Calculations on AsBiRh [#14] with r2SCAN meta-GGA yield a computed band gap of 0.0 eV.
With HSE06 hybrid DFT, we obtain for delafossite CuCoO2 [R-3m] a computed band gap of 2.4 eV.
Calculations on Sr3CuMnO6 [C2/c] with HSE06 hybrid DFT yield a computed band gap of 3.6 eV.
Calculations on AsB2Mg2Ni5 [#127] with r2SCAN meta-GGA yield a computed band gap of 0.0 eV.